Simulation summary

Y-doped polar orthorhombic (Pca2_1) ZrO2 with Y on 6.25% of cation sites, compensating vacancies on 1.56% and uncompensated vacancies on 1.56% of the O sites, zero stress, single Zr30Y2O62 SQS cell, homogeneous polarization switching with polar and spacer layers interchanged by HSE06 on r2SCAN+rVV10 geometries => computed band gap (at the transition state) 1.86 eV